Calculated properties

Within DFT (r2SCAN), an In atom (bonded to 6 O at 2.06 to 2.38 Å) in amorphous In-Zn oxide (In:Zn = 1:1) (defect-free, quenched sample 1) (remark: such values missed their lab check, which had only other elements; a learned potential made the glass; the sign means little, as η is near 1) is found to have an indium-115 quadrupolar coupling C_Q of -69 MHz and a quadrupole asymmetry parameter η of 0.94.
Pca2_1 ZrO₂ with 12.5 cat.% La clustered on adjacent cation sites and compensating V_O on 3.12% of O sites (stress-free, Zr28La4O62 cell) was studied in hybrid DFT (HSE06) (remark: not checked against measurements; the polar phase is strongly distorted), where its calculated band gap (counting any defect levels) equals 5.14 eV.
Within r2SCAN+rVV10, a neutral C atom on Ge's site in chlorine-passivated germanium (001) surface with 2×1 periodicity (1.28 nm² cell) is found to have a d_avg of the C–host bonds with C in atomic layer 6 of 2.10 Å and a mean length of the C atom's bonds to the host (in the ninth atomic layer) of 2.10 Å.
Within DD-PBE0, interstitial H in non-crystalline In-Ga oxide of metal ratio In:Ga = 2:1 (remark: a learned potential made the glass; the activation energy is too high, to judge by measurements) is found to have a spread (σ) between samples of the long-range migration energy barrier from the most stable site, charge +1 of 0.12 eV.
Within r2SCAN+rVV10 on rescaled r2SCAN geometries, Hᵢ in Cu [Fm3̄m, #225] (under 1 bar of H2, if no compound forms) is found to have a log₁₀ solubility of H (H/host atomic ratio) at 100 °C of -8.6, a log₁₀ solubility of H (H/host atomic ratio) at 400 °C of -6.2 and a log₁₀ solubility of H (H/host atomic ratio) at 800 °C of -5.1.
Within LAK on r2SCAN geometries, an O atom (of a hydroxyl; neighbours Zn at 1.94 Å (which has 4 O), Zn at 2.07 Å (4 O), In at 2.38 Å (6 O); H at 0.973 Å; 0.97 Å from the defect) at interstitial H (charge -1; as a hydroxyl; nearest metals In at 2.4 Å, Zn at 2.5 Å, Zn at 2.6 Å, Zn at 2.8 Å and Zn at 2.9 Å) in amorphous In-Zn-O with In:Zn = 1:3 (remark: such values missed their lab check; a learned potential made the glass; it may ionize in a larger cell; metals trap two of the electrons, and in HSE06 such forms are almost never as stable as charge +1; includes a lasting rearrangement of the glass) is found to have a NQCC C_Q for ¹⁷O of -6.20 MHz and a quadrupole asymmetry parameter η of 0.40.
Within PBEsol ΔSCF on r2SCAN geometries, a Li_Zn-V_O pair in wurtzite ZnO (charge -1, atom: Li with 3 O at 1.90 to 1.91 Å, part of the defect) (remark: such values missed their lab check, which had only other elements) is found to have a ΔEB(Li 1s) relative to Li_Zn (q = -1) of 0.47 eV.
Within DD-RSH-CAM, Ti on Si's site in Si2ON2 [Cmc21] (remark: this method missed its lab check on levels) is found to have a zero-phonon energy for hole capture at a centre of charge -1 of 5.01 eV, a relaxation energy E_rel (hole capture, initial charge -1) of 1.07 eV, a mean phonon energy of the q → q + 1 hole-capture transition with q = -1 of 108 meV, a lower bound on the electron–phonon coupling strength (Huang–Rhys S) for hole capture at defect charge -1 of 10.0, a classical hole capture barrier (q = -1) of 3.61 eV and a PL band maximum ħω_max for radiative capture of a VBM hole in charge state -1 of 3.94 eV.
Within RPBE, Cl substituting for Ni at the coincidence interface of Pnma NiSi(010) with Ta-terminated WC-type TaN(0001) (one solute atom per 1.42 nm², matched at 5:19 surface cells, rotated by 7.4°, TaN strained by 3.5% and -3%) (remark: not checked against measurements; an idealized interface, with no sites tried inside the TaN) is found to have an energy change on moving the solute from a substitutional site in bulk NiSi to the most stable segregation site of -2.89 eV.
Within PBE0-D3(BJ), gaseous [LaBr3]2 is found to have an electric dipole moment of 3.86 D, an E_HOMO of -8.03 eV, a calculated HOMO/LUMO gap, ΔEH-L of 5.23 eV, a zero-point energy (ZPE) of 11.4 kJ/mol, a S°(298 K) of 587 J/(mol K) and a harmonic wavenumber of the strongest infrared band of 217 1/cm.
Within RPBE//rev-vdW-DF2, the reaction Ir(EtCp)(chd)(g) + 9/4 CH3OH(g) → Ir(s) + 13/2 C2H4(g) + 9/4 CO(g) (chd: 1,3-cyclohexadiene) (remark: this method missed its lab check, putting depositions too far uphill) is found to have an electronic contribution to the reaction energy of 3.11 eV, a reaction free energy ΔG(T = 200 °C, pi = 1 bar for each gas) of -1.86 eV, a reaction free energy ΔG(T = 300 °C, pi = 1 bar for each gas) of -2.78 eV and a reaction free energy ΔG(T = 400 °C, pi = 1 bar for each gas) of -3.69 eV.
Within HSE06 on r2SCAN geometries, an O atom (bonded to 1 In and 3 Zn; 3.56 Å from the defect) at an O vacancy (charge +2; the missing O was bonded to 1 In, 1 Ga and 1 Zn; nearest metals Zn at 2.3 Å, In at 3.3 Å, Ga at 3.3 Å and In at 3.6 Å) in reduced-density amorphous InGaZnO₄ (ρ = 4.75 g cm⁻³) (remark: such values missed their lab check; a learned potential made the glass) is found to have a NQCC C_Q for ¹⁷O of -4.13 MHz.